Calculated properties

Calculations on hexagonal BaCa<sub>2</sub>Ga<sub>2</sub>Al<sub>3</sub> (No. 194) with r2SCAN+rVV10 yield an elastic shear modulus of 37 GPa and a modulus of elasticity of 89 GPa.
Calculations on sulvanite-type Cu<sub>3</sub>NbS<sub>4</sub> with a search for surface states (r2SCAN+rVV10) yield a calculated extension of empty surface states into the gap from the conduction band edge of 0.22 eV, a calculated in-gap extent of occupied surface states above the bulk VBM of 0.00 eV and a calculated part of the energy gap E<sub>g</sub> taken up by surface states of 0.22 eV.
Calculations on rhombohedral Bi<sub>8</sub>Rh<sub>8</sub>O<sub>27</sub> (No. 160) with DFT-r2SCAN yield a ΔH<sub>f</sub> of -1.1 eV atom⁻¹.
With r2SCAN+rVV10, we obtain for monoclinic CeTe<sub>2</sub>I<sub>2</sub> (No. 12) an elastic shear modulus of 7 GPa and a modulus of elasticity of 16 GPa.